Simulation summary

r2SCAN+rVV10 run on a-SiO₂ with a surface OH coverage of 4.1 per nm², reaction OH* + Si(nBu)(OH)3 → C4H11O3Si* + H2O (Si(nBu)(OH)3 = butyltrihydroxysilane), surface cell area 1.45 nm² (remark: one patch of a glass that a learned potential made; the reference surface relaxed to a lower form; the slab has a lower form) finished: bond distance of the new Si-O bond in the final state = 1.61 Å, bond distance of the new H-O bond in the final state = 0.97 Å